BaPd(SeO3)2 in C2/c, #15 by r2SCAN + spin-orbit coupling => intrinsic Seebeck coefficient along the direction of highest electrical conductivity at 900 K -686 μV K⁻¹, 900 K undoped thermopower along the axis of second-highest σ 1164 μV K⁻¹
magnesium telluride (MgTe) in R3m, #160, n-type conduction by HSE06 + spin-orbit coupling => peak τ-scaled power factor σS²/τ at 300 K 10 ×10¹⁰ W/(m K² s)
K2Li2NpS4 in C2/m, #12 by DFT (r2SCAN) => size of the Li NMR quadrupolar coupling CQ 0.037 MHz, position of the highest-frequency peak in the lithium NQR spectrum 0.019 MHz
CoCrS3 in P2_1/m, #11 by r2SCAN + spin-orbit coupling => Cr orbital moment for magnetization along the b axis -0.012 Bohr magnetons, orbital moment of Co with magnetisation in the [1 0 0.40] direction 0.005 Bohr magnetons, orbital moment of Cr with magnetisation in the [1 0 0.40] direction -0.013 Bohr magnetons
Sc2Hf3Fe2 in C2/m, #12 by DFT (r2SCAN) => mean spins by Hirshfeld partitioning (Fe) 1.24 μB
MgMnSe2 in R3m, #160 by r2SCAN+rVV10 => root-mean-square displacement of magnesium along the c axis at 298 K 0.136 angstrom, rms displacement of Mg perpendicular to c at 298 K 0.127 angstrom, root-mean-square displacement of manganese along the c axis at 298 K 0.132 angstrom, rms displacement of Mn perpendicular to c at 298 K 0.131 angstrom, root-mean-square displacement of selenium along the c axis at 298 K 0.126 angstrom, rms displacement of Se perpendicular to c at 298 K 0.121 angstrom
Ir2CuSn4 in R-3m, 193Ir Mössbauer spectrum by DFT (r2SCAN) => quadrupole splitting ΔEQ of Ir -1.82 mm/s, zz component of the Ir electric-field-gradient tensor in its principal axis system -11.8 ×10²¹ V/m², asymmetry parameter of the electric field gradient at Ir 0.00
CrRuGa in I4mm, #107 by r2SCAN + spin-orbit coupling => Cr orbital moment for magnetization along the c axis 0.004 Bohr magnetons, Ru orbital moment for magnetization along the c axis 0.009 Bohr magnetons, m_orb(Cr) for M ∥ [110] 0.005 Bohr magnetons, m_orb(Ru) for M ∥ [110] 0.006 Bohr magnetons
CaAuSb in P6_3mc, #186, 197Au Mössbauer parameters by DFT (r2SCAN) => quadrupole splitting ΔEQ of Au 3.28 mm/s, zz component of the Au electric-field-gradient tensor in its principal axis system 30.9 ×10²¹ V/m², asymmetry parameter of the electric field gradient at Au 0.00
Ca2SnS3 in Immm, #71 by r2SCAN shifted to the HSE06 gap => direct optical absorption coefficient α at λ = 589 nm 4.6 per μm
ordered CdTe0.75Se0.25 in R3m, #160, vacant cadmium site (Va_{Cd}), 3a site at (0, 0, 0.49) by hybrid DFT (HSE06) => (2+/0) defect level above the top of the valence band 0.09 eV
TiCoRhGe in F-43m by DFT (r2SCAN) => T_Curie 220 K, molecular-field ordering temperature 248 K, Weiss constant θ 248 K, magnon bandwidth 73 meV, magnon stiffness 313 meV Å², micromagnetic exchange stiffness 4.7 pJ/m
Sr2MgAu2 in Immm, #71, 197Au Mössbauer parameters by DFT (r2SCAN) => quadrupole splitting ΔEQ of Au 1.79 mm/s, zz component of the Au electric-field-gradient tensor in its principal axis system 16.6 ×10²¹ V/m², asymmetry parameter of the electric field gradient at Au 0.31
amorphous Bi35La5Te60 oxide by DFT (r2SCAN) (remark: a learned potential made the glass) => static dielectric constant 25.381
SrBi2Al2O7 in R32 by DFT (r2SCAN) => root-mean-square displacement of oxygen along the c axis at 298 K 0.136 angstrom, rms displacement of O perpendicular to c at 298 K 0.120 angstrom
pseudobrookite magnesium dititanate, at the r²SCAN equilibrium geometry by G₀W₀@r2SCAN => computed bandgap 4.72 eV; vs lab value: band gap 3.4 eV (pseudobrookite)
BiNi2SnO6 in R3, #146 by DFT (r2SCAN) => Weiss constant θ -157 K
SrIr2O6 in P-31m, #162 by r2SCAN + spin-orbit coupling => m_orb(O) for M ∥ [210] 0.021 Bohr magnetons, orbital moment of Ir with magnetisation in the [0 0.60 1] direction 0.062 Bohr magnetons, orbital moment of O with magnetisation in the [0 0.60 1] direction 0.027 Bohr magnetons
Hf2Co3Ga in P63/mmc by DFT (r2SCAN) => magnon velocity (minimum) 16 km s⁻¹
Co2CrGa in P4/mmm, #123 by r2SCAN + spin-orbit coupling => MAE per unit volume -0.024 MJ/m³, magnetocrystalline energy -0.0023 meV per magnetic atom
Amm2 BaTiO3(010) on a Fm-3m PbF2(110) substrate by r2SCAN+rVV10 with HSE06 band edges (remark: this method missed its lab check) => conduction-band offset (film minus the substrate) -0.40 eV
ordered PbZr0.8Ti0.2O3 in Cm, #8, valence-band holes by r2SCAN + spin-orbit coupling => peak τ-scaled power factor σS²/τ at 300 K 7.9 ×10¹⁰ W/(m K² s), peak τ-scaled power factor σS²/τ at 600 K 20 ×10¹⁰ W/(m K² s), peak τ-scaled power factor σS²/τ at 900 K 32 ×10¹⁰ W/(m K² s)
Y2Mg3Fe2 in Cmmm, #65 by DFT (r2SCAN) => TN 760 K, molecular-field ordering temperature 1440 K, Weiss constant θ 1410 K, magnon bandwidth 821 meV
CsCrP2S7 in C2, #5, T = 600 K by DFT (r2SCAN) => frequency at 50% cumulative lattice thermal conductivity 61 cm-1, frequency at 90% cumulative lattice thermal conductivity 254 cm-1
Ba4Mg(CN2)4F2 in P2_1/c, #14, T = 300 K by DFT (r2SCAN) => lattice thermal conductivity κL 1.6 W m⁻¹ K⁻¹, phononic thermal diffusivity 0.78 mm²/s, anharmonic phonon linewidth as a percentage of phonon frequency (weighted by heat capacity) 3.5
distrontium cerate (Sr2CeO4) in Pbam, #55 by GW (G₀W₀@r2SCAN) => computed Eg (direct) 4.54 eV, computed energy gap including spin-orbit interaction 4.35 eV, computed minimum direct band gap with spin-orbit coupling 4.37 eV
Rh(001)/LiTaO3(11−20) by r2SCAN+rVV10 (remark: this method failed a lab check: a work of adhesion's change between two substrates) => work of separation (WoS) 1.47 J/m2, work of adhesion (capped at twice the metal surface energy) 1.47 J/m2, Young–Dupré contact angle 122 deg
cubic perovskite CsYbF3, valence-band holes by HSE06 + spin-orbit coupling (remark: The holes are so heavy that they may hop rather than move in bands, which the calculation assumes) => S (900 K, doping 1e+19 cm⁻³) 230 μV K⁻¹
Y3IrO7 in Cmcm, #63, 193Ir Mössbauer parameters by DFT (r2SCAN) => isomer shift (IS) at the Ir site relative to Ir metal 0.03 mm/s, quadrupole splitting ΔEQ of Ir 3.71 mm/s, zz component of the Ir electric-field-gradient tensor in its principal axis system 21.6 ×10²¹ V/m², asymmetry parameter of the electric field gradient at Ir 0.85
NaHgBrF2 in P21/m by r2SCAN+rVV10 => zz component of the Hg electric-field-gradient tensor in its principal axis system -25.6 ×10²¹ V/m², asymmetry parameter of the electric field gradient at Hg 0.56
MnPd3 in Fm-3m by r2SCAN + spin-orbit coupling => m_orb(Mn) for M ∥ [1 1 −1] 0.015 Bohr magnetons, m_orb(Mn) for M ∥ [1 −1 0] 0.017 Bohr magnetons
h-boron nitride in P6_3/mmc, #194, arsenic incorporated on the nitrogen sublattice (As_{N}) by DD-RSH-CAM (remark: further charges may be stable) => (2+/+) defect level above the top of the valence band 0.46 eV